DFT results

indium impurity occupying silicon site 8 in plane 4, surrounded by 4 Si, at an amorphous Ti₀.₅₀Si₀.₅₀ contact on silicon (wide sample 9) / a tunnelling model on r²SCAN (VASP, relaxed, force limit: 0.01, spin orbit: False) / log10 of the contact resistivity in Ω cm²: -9.22
B for Si in plane 4 (site 1, with 4 Si as neighbours) at a contact of amorphous Ti0.50Si0.50 on Si, sample 1 / a tunnelling model on HSE06+SOC / log10 of the contact resistivity in Ω cm²: -9.03
As for Si in plane 4 (site 4, with 4 Si as neighbours) at a contact of amorphous Ti0.50Si0.50 on Si, sample 14 / a tunnelling model on HSE06 (VASP, unrelaxed) / log10 of the contact resistivity in Ω cm²: -9.52